First-principles data

* trigonal GaAlN2 in P3m1, -3% biaxial strain in the (0001) plane: PBE strain along the (0001) plane normal 1.440 %
* NiPtF6 in R-3, +0.75% biaxial strain in the (0001) plane: LDA strain along the (0001) plane normal -0.730 %
* 14H-carborundum in P3m1, +1% biaxial strain in the (0001) plane: PBE strain along the (0001) plane normal -0.198 %
* rhombohedral MgZn4S3Se2 in R3m, -2.4% biaxial strain in the (0001) plane: PBEsol strain along the (0001) plane normal 1.647 %
* SiSe2 in P3121, -1% biaxial strain in the (0001) plane: PBEsol strain along the (0001) plane normal 0.196 %
* trigonal Si3CGe2 in P3m1, +0.75% biaxial strain in the (0001) plane: PBEsol strain along the (0001) plane normal -0.294 %
* rhombohedral Ag2TaNbO6 in R3, -2% biaxial strain in the (0001) plane: PBEsol strain along the (0001) plane normal 2.301 %
* wurtzite zinc monoxide, +0.75% biaxial strain in the (0001) plane: PBE strain along the (0001) plane normal -0.705 %
* rhombohedral AlIn3O6 in R3, +0.8% biaxial strain in the (0001) plane: PBE strain along the (0001) plane normal -0.675 %
* akimotoite (MgSiO3) in R-3, -1% biaxial strain in the (0001) plane: PBE strain along the (0001) plane normal 0.434 %
* rhombohedral Al4PAs3 in R3m, -1.5% biaxial strain in the (0001) plane: PBEsol strain along the (0001) plane normal 0.864 %
* rhombohedral Sn3Ge6Si in R3m, +0.5% biaxial strain in the (0001) plane: PBEsol strain along the (0001) plane normal -0.228 %